Calculated properties

* In2CoPd (Fm-3m): MACE-MPA-0 (machine-learned potential) formation enthalpy -0.2 eV atom⁻¹
* MoTiTa2P4 (P3m1): r2SCAN+SOC formation enthalpy -1.0 eV atom⁻¹
* ZnInMgSr (R3m): WC formation enthalpy -0.2 eV atom⁻¹
* Al6VNb (P4/mmm): r2SCAN+SOC formation enthalpy -0.4 eV atom⁻¹